First-principles data

crystal & symmetry & case & method & remark & result \\
\hline
4H-SiC & P63mc & N on C's site next to interstitial N, in its lowest form at each charge & r2SCAN meta-GGA & not checked against measurements & relaxation volume (charge 0) 9.2 Å³; slope of the formation energy with tensile biaxial strain in the (001) plane (charge 0) -277 meV/%; slope of the formation energy with tensile strain under uniaxial stress along [100] (charge 0, minimum over orientations) -179 meV/%; slope of the formation energy with tensile strain under uniaxial stress along [100] (charge 0, maximum over orientations) 24 meV/% \\
monoclinic HfO2 & P21/c & In on Hf's site next to Ta on Hf's site, in its lowest form at each charge & r2SCAN meta-GGA & not checked against measurements & relaxation volume (charge -1, Fermi level at the valence band top) 3.0 Å³; relaxation volume (charge -1, Fermi level at the conduction band bottom) 2.1 Å³ \\
GaN & - & Ca$_{\mathrm{Ga}}$–Be$_{\mathrm{Ga}}$ center, lowest-energy configuration for each charge state & HSE06 hybrid DFT & not checked against measurements & relaxation volume (charge 0) 4.2 Å³; slope of the formation energy with tensile biaxial strain in the (001) plane (charge 0) -82 meV/%; slope of the formation energy with tensile strain under uniaxial stress along [100] (charge 0, minimum over orientations) -68 meV/%; slope of the formation energy with tensile strain under uniaxial stress along [100] (charge 0, maximum over orientations) 46 meV/% \\